Simulation summary

Ru(0001) (clean surface), bis(ethylcyclopentadienyl)ruthenium adsorbed on a full inhibitor layer of 1-hexyne (bound by BuCCH → C6H9* + ½ H2; 6.3 per nm²), less one molecule per cell,, 1.57 nm² periodic slab model; r²SCAN+rVV10; nearest molecule-to-inhibitor H-H distance 2.35 Å; precursor Ru height relative to the top of the undisturbed layer (highest heavy atom) 3.5 Å; net Bader charge of the adsorbed molecule 0.01 e
Cu(111) (clean surface), bis(ethylcyclopentadienyl)ruthenium adsorbed on a full inhibitor layer of hexanethiol (bound by HexSH → C6H13S* + ½ H2; 6.1 per nm²), less one molecule per cell,, 1.48 nm² periodic slab model; r²SCAN+rVV10; nearest molecule-to-inhibitor H-H distance 2.14 Å; precursor Ru height relative to the top of the undisturbed layer (highest heavy atom) 1.8 Å; net Bader charge of the adsorbed molecule 0.02 e
W(110) (clean surface), methoxo(methyl)bis(methylcyclopentadienyl)hafnium adsorbed on a full inhibitor layer of acetic acid (bound by AcOH → C2H3O2* + ½ H2; 7.4 per nm²), 1.48 nm² periodic slab model; r²SCAN+rVV10; nearest molecule-to-inhibitor H-H distance 2.28 Å; precursor Hf height relative to the top of the undisturbed layer (highest heavy atom) 4.1 Å; net Bader charge of the adsorbed molecule 0.00 e
amorphous Si₃N₄ with 4.3×10¹⁴ cm⁻² NH₂ and 4.3×10¹⁴ cm⁻² NH, tetrakis(dimethylamido)titanium adsorbed on a full inhibitor layer of acetic acid (bound by AcOH + NH2* → C2H3O2* + NH3; 4.3 per nm²), less one molecule per cell,, 1.16 nm² periodic slab model; r²SCAN+rVV10 (remark: one patch of a glass that a learned potential made; the slab has a lower form); nearest molecule-to-inhibitor H-H distance 2.21 Å; precursor Ti height relative to the top of the undisturbed layer (highest heavy atom) 1.6 Å; net Bader charge of the adsorbed molecule 0.02 e